DFT results

r²SCAN on HSE06 geometries gives C on N's site next to Zr on Al's site in wurtzite AlN (P63mc) (charge +1, spin 1/2, about C3v symmetry, nucleus: N with 4 Al at 1.89 to 1.90 Å, 2.94 Å from the atom with the most spin, mean of 3 alike) (remark: the sign means little, as η is near 1) a ¹⁴N nuclear quadrupole coupling constant of 0.20 MHz.